Calculated properties

[GaF3(H2O)3] species in an aqueous medium, octahedral structure, 2S + 1 = 1 / B3LYP-D4/C-PCM with 12 explicit outer waters / ⟨d(Ga–F)⟩ 1.904 angstrom / mean gallium–oxygen distance for inner-sphere water ligands 2.027 angstrom / hydrogen-bond number NHB (donor: solute, acceptor: outer waters) 6 / number of HOH···solute hydrogen bonds from the outer waters 5